DFT results

1. Cr$_3$ScMg$_2$S$_8$ in R$\bar{3}$m, rhombohedral: DFT-r2SCAN B$_0$ 83 GPa